Crystal; System; Theory; Remark; Initial-state contribution to the O 1s binding energy shift from the average over O atoms in the defect-free film [eV]; ΔEB(O 1s, initial state) with respect to the same site in the defect-free cell [eV]
a-In–Ga–Zn–O with cation ratio In:Ga:Zn = 1:1:2; "O atom (bonded to 2 Ga and 1 Zn; 3.30 Å from the defect) at interstitial H (charge +1; as a hydroxyl; nearest metals In at 2.5 Å, Zn at 2.5 Å, Zn at 2.5 Å, Ga at 2.9 Å and In at 3.2 Å)"; r²SCAN; "not checked against measurements; a learned potential made the glass; without the cell's charged background, about 0.2 eV higher per unit of positive charge; with the core hole its sign may differ"; 0.45; 0.04
amorphous InGaZnO4; "O atom (bonded to 1 In, 1 Ga and 1 Zn; to 1 In, 1 Ga and 2 Zn without the defect; 2.39 Å from the defect) at an O vacancy (charge +2; the missing O was bonded to 3 In and 1 Ga; nearest metals In at 2.2 Å, Ga at 2.2 Å, In at 2.4 Å, In at 2.9 Å and Zn at 3.5 Å)"; r²SCAN; "not checked against measurements; a learned potential made the glass; without the cell's charged background, about 0.2 eV higher per unit of positive charge; with the core hole its sign may differ"; 0.02; 0.23
a-In–Ga–Zn–O with cation ratio In:Ga:Zn = 10:1:1; "O atom (bonded to 3 In and 1 Zn; 3.32 Å from the defect) at interstitial H (charge -1; as a hydroxyl; nearest metals Ga at 2.4 Å, In at 2.8 Å, In at 3.0 Å, In at 3.1 Å and In at 3.1 Å)"; r²SCAN; "not checked against measurements; a learned potential made the glass; metals trap two of the electrons, and in HSE06 such forms are almost never as stable as charge +1; includes a lasting rearrangement of the glass; without the cell's charged background, about 0.2 eV higher per unit of positive charge; with the core hole its sign may differ"; -0.18; -0.12
amorphous Ga-Zn oxide (Ga:Zn = 1:5); "O atom (bonded to 2 Ga and 1 Zn; 3.23 Å from the defect) at an O vacancy holding one H (charge +1; as H on metal; the missing O was bonded to 2 Ga and 1 Zn; nearest metals Ga at 1.7 Å, Zn at 1.8 Å, Ga at 3.0 Å, Zn at 3.5 Å and Zn at 3.5 Å)"; r²SCAN; "not checked against measurements; a learned potential made the glass; includes a lasting rearrangement of the glass; without the cell's charged background, about 0.2 eV higher per unit of positive charge; with the core hole its sign may differ"; 0.04; 0.02
amorphous Ga2O3; "O atom (bonded to 3 Ga; 2.53 Å from the defect) at an O vacancy holding one H (charge -1; as H on metal; the missing O was bonded to 3 Ga; nearest metals Ga at 1.1 Å, Ga at 1.6 Å, Ga at 2.5 Å, Ga at 3.1 Å and Ga at 3.4 Å)"; r²SCAN; "not checked against measurements; a learned potential made the glass; metals trap two of the electrons, and in HSE06 such forms are almost never as stable as charge +1; without the cell's charged background, about 0.2 eV higher per unit of positive charge; with the core hole its sign may differ"; -0.63; -0.76
a-In–Ga–Zn–O with cation ratio In:Ga:Zn = 3:1:2; "O atom (bonded to 2 In and 2 Zn; 3.21 Å from the defect) at an O vacancy (charge +2; the missing O was bonded to 3 In and 1 Zn; nearest metals In at 2.4 Å, In at 2.4 Å, In at 2.4 Å, Zn at 2.9 Å and In at 3.2 Å)"; r²SCAN; "not checked against measurements; a learned potential made the glass; without the cell's charged background, about 0.2 eV higher per unit of positive charge; with the core hole its sign may differ"; 0.58; 0.47
amorphous In-Ga-Zn oxide (In:Ga:Zn = 1:3:2); "O atom (bonded to 2 In and 2 Ga; to 2 In and 1 Ga without the defect; 3.95 Å from the defect) at interstitial H (charge -1; as a hydroxyl; nearest metals Zn at 2.4 Å, In at 2.7 Å, In at 2.8 Å, Ga at 2.8 Å and Ga at 3.0 Å)"; r²SCAN; "not checked against measurements; a learned potential made the glass; it may ionize in a larger cell; metals trap two of the electrons, and in HSE06 such forms are almost never as stable as charge +1; without the cell's charged background, about 0.2 eV higher per unit of positive charge; with the core hole its sign may differ"; 0.14; 0.17
amorphous In-Zn-O with In:Zn = 1:3; "O atom (bonded to 4 Zn; 3.37 Å from the defect) at an O vacancy (charge +2; the missing O was bonded to 1 In and 3 Zn; nearest metals In at 2.1 Å, Zn at 2.3 Å, Zn at 2.7 Å, Zn at 3.1 Å and Zn at 3.2 Å)"; r²SCAN; "not checked against measurements; a learned potential made the glass; without the cell's charged background, about 0.2 eV higher per unit of positive charge; with the core hole its sign may differ"; 0.51; 0.37
amorphous Ga-Zn-O with Ga:Zn = 2:1; "O atom (bonded to 2 Ga and 1 Zn; 3.76 Å from the defect) at interstitial H (charge -1; as a hydroxyl; nearest metals Ga at 2.5 Å, Ga at 2.5 Å, Zn at 2.6 Å, Zn at 2.7 Å and Ga at 3.1 Å)"; r²SCAN; "not checked against measurements; a learned potential made the glass; metals trap two of the electrons, and in HSE06 such forms are almost never as stable as charge +1; includes a lasting rearrangement of the glass; without the cell's charged background, about 0.2 eV higher per unit of positive charge; with the core hole its sign may differ"; 0.44; 0.02
amorphous In-Zn-O with In:Zn = 1:5; "O atom (bonded to 4 Zn; 3.61 Å from the defect) at interstitial H (charge +1; as a hydroxyl; nearest metals Zn at 2.4 Å, Zn at 2.4 Å, Zn at 2.4 Å, Zn at 2.5 Å and Zn at 2.5 Å)"; r²SCAN; "not checked against measurements; a learned potential made the glass; without the cell's charged background, about 0.2 eV higher per unit of positive charge; with the core hole its sign may differ"; 0.22; 0.05
a-In–Ga–Zn–O with cation ratio In:Ga:Zn = 2:2:1; "O atom (bonded to 2 In, 1 Ga and 1 Zn; 3.89 Å from the defect) at interstitial H (charge -1; as H on metal; nearest metals Zn at 1.6 Å, In at 1.9 Å, In at 3.0 Å, Zn at 3.3 Å and Zn at 3.3 Å)"; r²SCAN; "not checked against measurements; a learned potential made the glass; usually not the lowest form at this charge; includes a lasting rearrangement of the glass; without the cell's charged background, about 0.2 eV higher per unit of positive charge; with the core hole its sign may differ"; 0.07; -0.18
a-In–Ga–Zn–O with cation ratio In:Ga:Zn = 1:1:4; "O atom (bonded to 1 In, 1 Ga and 2 Zn; 3.28 Å from the defect) at an O vacancy holding two H (charge +2; as one H on metal and a hydroxyl; the missing O was bonded to 4 Zn; nearest metals Zn at 2.0 Å, Zn at 2.3 Å, Zn at 2.3 Å, Zn at 2.3 Å and Zn at 3.5 Å)"; r²SCAN; "not checked against measurements; a learned potential made the glass; without the cell's charged background, about 0.2 eV higher per unit of positive charge; with the core hole its sign may differ"; 0.34; -0.04